DFT results

Cu(100) bearing 1.0 terrace F per nm², etch step *CuF + *F → CuF2(g) (the Cu is an adatom, and takes F from the terrace), lateral cell area of 1.01 nm² / r²SCAN+rVV10 (remark: not checked against measurements; a higher saddle may lie on the way; the open-shell product is less sure) / E$_a$,overall (largest rise from any state to a later one, incl. desorption) 3.46 eV
the aqueous cleavage of the Si-Ge bond of Si(OSiH3)2(GeH3)-GeH3 (a cluster model of SiGe under its native oxide) by water, 3 further explicit waters, in pure water, direct path with no adduct / ωB97M-V/SMD//B3LYP-D4 (remark: this method missed its lab check; ωB97M-V's barriers for Ge and SiGe are far above those from measured etch rates) / contribution of the gas-phase electronic energy to Δ‡G at T = 25 °C 138.3 kJ/mol / continuum solvation contribution to the Gibbs energy of activation at 25 °C -107.7 kJ/mol / ΔZPE term of the free-energy barrier ΔG‡ at 25 °C -5.9 kJ/mol / thermal enthalpy part of the Gibbs energy barrier at 25 °C -0.2 kJ/mol / entropic contribution (−TΔS‡) to the Gibbs free energy of activation at 25 °C 47.4 kJ/mol
HfO$_2$ on In$_3$GaZn$_2$O$_8$ (both amorphous), model's 20 O atoms bonded to four Hf in the amorphous HfO2 in a stack / PBEsol on HSE06 geometries (remark: atoms' shifts narrowly missed their lab check; one small model of the interface; includes this model's interface dipole) / avg. initial-state O 1s CLS vs. mean BE in the a-In$_3$GaZn$_2$O$_8$ interior -0.14 eV / minimum initial-state ΔBE(O 1s) vs. mean line in the a-In$_3$GaZn$_2$O$_8$ interior -0.58 eV / highest initial-state O 1s CLS from the average line in the interior of the amorphous In$_3$GaZn$_2$O$_8$ 0.32 eV
H atom elimination from IrH₂Cl₂ upon gas-phase electron capture to leave the IrHCl₂⁻ anion / r²SCAN-D4//ωB97X-D3(BJ) (remark: not checked against measurements) / thermodynamic threshold energy at 0 K 0.04 eV